Simulation summary

Compound & Case & Functional & Remark & Mean length of the Mg atom's bonds to the host (in the second atomic layer (a fourfold site)) [Å] & Mean length of the Mg atom's bonds to the host (in the second atomic layer (a threefold site)) [Å] & Mean Mg-host bond length, fourth atomic layer [angstrom] & Average bond length between a Mg atom in the sixth atomic layer and its host neighbors [angstrom] \\
\hline
clean GaAs(001)-β2(2×4) & neutral Mg atom on Ga's site, 2.55 nm² cell & r2SCAN+rVV10 & a carrier lies partly on the slab's underside & 2.65 & 2.55 & 2.60 & 2.55 \\